With r²SCAN+rVV10, we obtain for a film of AlInN2 (100) (Pmc21) [wurtzite (11-20)] on gallium arsenide (110) (F-43m) a work of separation of 1.33 J m⁻², a shortest film–substrate distance of 1.93 Å and a dipole-induced potential shift at the interface of -0.73 eV.

Calculations on P63/mmc MoSe2(0001) on P63/mmc InGaO3(0001) with r²SCAN+rVV10 with HSE06 band edges yield a ΔE_v (MoSe2 relative to InGaO3) of 2.41 eV and a ΔE_c (MoSe2 relative to InGaO3) of 0.52 eV.

Calculations on amorphous Sc0.7Er0.3O1.5 on GaN with r²SCAN with hybrid band edges (remark: a learned potential made the glass; this method failed a lab check: barrier for electrons; 4f levels left out) yield a ΔE_c (Sc0.7Er0.3O1.5 relative to GaN) of 1.648 eV.

With r²SCAN+rVV10, we obtain for single-layer platinum disulfide on a niobium disulfide electrode an unrelaxed interfacial cleavage energy of 0.280 J m⁻², a vertical distance between the monolayer and the surface of 3.231 Å, a WF of the contact of 6.307 eV and a vacuum-level shift ΔE_vac upon sheet adsorption of -0.240 eV.

Calculations on amorphous SiO2/largely crystalline HfO2 with an oxide layer of 75% Y and 25% Ge with r²SCAN with HSE06's opening (remark: a learned potential made the glass) yield a theoretical slab bandgap of 4.925 eV.

With r²SCAN+rVV10 with HSE06 band edges, we obtain for R-3m RbLaSe2(0001) on Pnma BaSi2O5(100) a ΔE_v (RbLaSe2 relative to BaSi2O5) of 2.34 eV and a ΔE_c (RbLaSe2 relative to BaSi2O5) of -1.47 eV.

With r²SCAN+rVV10 with HSE06 band edges, we obtain for the 2D heterostructure palladium disulfide/hafnium diselenide (remark: this method failed a lab check: barrier for holes) a ΔE_v (HfSe2 relative to PdS2) of 0.341 eV.

With r²SCAN+rVV10 with dielectric-dependent hybrid r²SCAN band edges, we obtain for a film of Ga2AsP (112) (P-4m2) [zincblende (110)] on SiGe (110) (F-43m), fit 2 (remark: not checked against measurements) a ΔE_v (Ga2AsP relative to SiGe) of -0.56 eV and a ΔE_c (Ga2AsP relative to SiGe) of 0.27 eV.

With r²SCAN+rVV10 with HSE06 band edges, we obtain for MoSeTe on WSe2 a ΔE_c (MoSeTe relative to WSe2) of 0.083 eV.

Calculations on a film of FeCo (110) (Pm-3m) on lanthanum ferrite (100) (Pnma) with r²SCAN+rVV10 yield a shortest film–substrate distance of 2.00 Å and a dipole-induced potential shift at the interface of 1.17 eV.

With r²SCAN+rVV10, we obtain for a film of Ga2AsP (112) (P-4m2) [zincblende (110)] on germanium (110) (Fd-3m), fit 2 a work of separation of 2.17 J m⁻², a shortest cross-interface distance d_min of 2.38 Å and a dipole-induced energy shift at the interface of -0.11 eV.

With r2SCAN, we obtain for the aluminum arsenide (001)/zirconium disilicide interface an interface energy of 0.05 J m⁻².

With a dielectric-dependent hybrid + SOC, we obtain for the β-(Al0.125Ga0.875)2O3–β-(In0.125Ga0.875)2O3 heterointerface on β-(Al0.125Ga0.875)2O3(010) (remark: this method failed a lab check: barrier for holes) a ΔE_v (β-(Al0.125Ga0.875)2O3 relative to β-(In0.125Ga0.875)2O3) of 0.048 eV.

Calculations on a film of beryllium selenide (110) (F-43m) on copper aluminum disulfide (110) (I-42d), fit 2 with HSE06 (remark: this method missed its lab check) yield a ΔE_v (BeSe relative to CuAlS2) of -0.24 eV and a ΔE_c (BeSe relative to CuAlS2) of -0.04 eV.

With r²SCAN+rVV10 with HSE06 band edges, we obtain for the hafnium carbide (100) (Fm-3m)/Cu2HgSiTe4 (001) (I-42m) interface (remark: this method failed a lab check: a barrier's change between two metals on one substrate) a Φ_Bn of 0.41 eV and a Φ_Bp of 0.29 eV.

With r²SCAN+rVV10, we obtain for a film of zirconium (0001) (P63/mmc) on germanium dioxide (110) (P42/mnm) (remark: this method failed a lab check: work of separation) a work of separation of 3.22 J m⁻².